First-principles data

solid Nb(acac)(OMe)2Cl2, molecular crystal, space group P21/c, 4 formula units per primitive cell by r²SCAN+rVV10//rev-vdW-DF2 (remark: the same calculation in rev-vdW-DF2 missed its lab check on differences between like compounds) -> magnitude of the static lattice energy (vibrations neglected) 119.7 kJ mol⁻¹, heat of sublimation at 298 K (approximated as static energy − 2RT) 114.8 kJ mol⁻¹
an isolated pair of neutral I and Hg atoms, lowest electronic state found, relative to the separate atoms by scalar-relativistic ωB97M-V (remark: not checked against measurements) -> pair interaction energy at an interatomic distance of 0.9 Å 572.9 eV, pair interaction energy at an interatomic distance of 1 Å 363.7 eV, pair interaction energy at an interatomic distance of 1.1 Å 232.4 eV, pair interaction energy at an interatomic distance of 1.2 Å 149.9 eV, pair interaction energy at an interatomic distance of 1.3 Å 97.67 eV, pair interaction energy at an interatomic distance of 1.4 Å 64.21 eV
amorphous form of InGaZnO4, In atom (bonded to 6 O; 3.50 Å from the defect) at an O vacancy (charge 0; the missing O was bonded to 2 In and 2 Zn; nearest metals In at 1.7 Å, Zn at 1.8 Å, In at 2.4 Å, Ga at 3.0 Å and Zn at 3.5 Å) by HSE06 on r²SCAN geometries (remark: such values missed their lab check, which had only other elements; a learned potential made the glass; includes a lasting rearrangement of the glass) -> ¹¹⁵In NQCC (C_Q) 278 MHz
Si(100)-(2×1) surface with all dimers doubly occupied by H (one per dimer atom), one impact of a neutral 25 eV Ar atom, incident along the normal, on a line that passes 0.35 Å from H 1.4 Å above the top and 0.28 Å from Si at the top, slab at 0 K, depths below the host's highest atom, negative above it by r²SCAN molecular dynamics (remark: one trajectory, not a mean) -> instantaneous depth of the bombarding particle 1.2 fs into the trajectory -4.32 angstrom, instantaneous depth of the bombarding particle 7.1 fs into the trajectory -3.67 angstrom, instantaneous depth of the bombarding particle 13.1 fs into the trajectory -3.02 angstrom, instantaneous depth of the bombarding particle 19.6 fs into the trajectory -2.34 angstrom, instantaneous depth of the bombarding particle 26 fs into the trajectory -1.74 angstrom, instantaneous depth of the bombarding particle 33.2 fs into the trajectory -1.18 angstrom
bare Co(0001), S atom (in C2H5S; bonded to C, and to 3 Co of the surface) of reacted EtSH (split into C2H5S (on Co) and H (on Co)), coverage 1.19 per nm² by RPBE ΔSCF on r²SCAN+rVV10 geometries (remark: not checked against measurements; other products may be lower) -> core-level S 2p3/2 binding-energy shift (relative to S bonded to H and C in gaseous EtSH, after adding the adsorbate-free surface's work function) -2.13 eV
AlMe2Cl adsorbed on α-cristobalite SiO2(101) with 4.9 Si-CH3 per nm², coverage 0.61 per nm², intact by RPA+rSE@PBEsol//r²SCAN+rVV10 (remark: not checked against measurements; counts from the monomer, though the vapour can be largely dimers) -> energy of adsorption, negative when adsorption is favorable -0.45 eV
monoclinic HfO2, substitutional Sn on the Hf site (Sn_Hf), q = -2, without phonon-carrier scattering, orientational average by HSE06 (partly with r²SCAN force constants) + T-matrix and Boltzmann transport (remark: the same calculation in r2SCAN missed its lab check on dopants that give free carriers; the defect's scattering is probably a little low; the host's anharmonic force constants fit less well than usual) -> defect concentration for a 10% reduction in lattice thermal conductivity at room temperature 5.1e+19 cm⁻³, defect concentration for a 50% reduction in lattice thermal conductivity at room temperature 7.3e+20 cm⁻³
TiO2 in the rutile structure with Al on 2 of the Ti sites and 1 O site left vacant in 16 formula units, lowest-energy arrangement considered, (101) film with in-plane lattice parameters fixed to those of SnO2, SG P1, axes as in ideal rutile by r²SCAN+rVV10 (remark: this method missed its lab check; the rutile cell can't hold a distortion that may lower it; for one orientation of the dopants; r2SCAN+rVV10 missed a lab check of how strain shifts anatase's soft mode; undoped rutile TiO2 comes out much too soft) -> soft-mode frequency along the a axis 44 cm⁻¹, ω_soft (E ∥ b) 44 cm⁻¹, soft-mode wavenumber along c 44 cm⁻¹, relative contribution of the soft mode to the lattice dielectric constant along a 0.75, b-axis soft-mode contribution normalized to the b-axis ionic dielectric constant 0.75, soft-mode share of the c-axis lattice permittivity 0.27